Simulation summary

With GFN1-xTB (tight binding), we obtain for monoclinic ordered Ga0.75Al0.25As (Cm, No. 8) ((001)-plane biaxial strain: +1%) a mean atomic volume of 23.7 Å³/atom. Calculations on trigonal Al3Ga2BN6 (P3m1, No. 156) with r2SCAN yield a calculated band gap of 3.28 eV.